When Al on Si's site next to Be on Si's site in 4H-SiC (space group P63mc) (4H polytype, charge 0, spin 1/2, on the hexagonal site of Si and the quasi-cubic site of Si, about Cs symmetry, nucleus: C with 1 Be at 1.80 Å and 3 Si at 1.87 to 1.89 Å, 3.16 Å from the atom with the most spin) is calculated with r2SCAN on HSE06 geometries (remark: the ground state is unsure; may be spin-contaminated), the net spin within the atom's Voronoi cell is 0.049 electrons.
We ran PBEsol on HSE06 geometries on C on O's site next to Si on Hf's site in monoclinic HfO2 (space group P21/c) (charge -1, spin 1/2, on the O site with 4 Hf at a mean 2.20 Å, about C1 symmetry, nucleus: Hf with 6 O at 2.05 to 2.30 Å and 1 C at 2.51 Å, 2.51 Å from the atom with the most spin) (remark: this charge is never the stable one) and found that its net spin within the atom's Voronoi cell is 0.019 electrons.
When a W substitutional on Hf neighboring a vacancy on the O sublattice in hafnium zirconate (HfZrO<sub>4</sub>) (space group Pc) (polar orthorhombic phase, Hf and Zr in alternate (001) planes, charge -1, spin 1/2, on the O site with 1 Hf and 2 Zr at a mean 2.11 Å, about C1 symmetry, nucleus: Zr with 6 O at 2.15 to 2.40 Å and 1 W at 2.81 Å, 2.81 Å from the atom with the most spin) is calculated with PBEsol on HSE06 geometries (remark: this charge is never the stable one; the ground state is unsure), the net spin within the atom's Voronoi cell is 0.013 electrons.
When Te on a lattice site neighboring Zn on a lattice site in elemental silicon (Si) (charge +1, spin 1/2, about Cs symmetry, nucleus: Te with 3 Si at 2.58 to 2.59 Å and 1 Zn at 2.69 Å, part of the defect, 3.94 Å from the atom with the most spin) is calculated with hybrid DFT (HSE06) (remark: probably depends on the cell's size), the net spin within the atom's Voronoi cell is 0.004 electrons, the s contribution to the site's PAW-sphere spin magnetisation is -0.001 electrons, the l = 1 component of the spin population in the atom's PAW sphere is 0.001 electrons and the d-orbital spin population in the atom's PAW sphere is 0.002 electrons.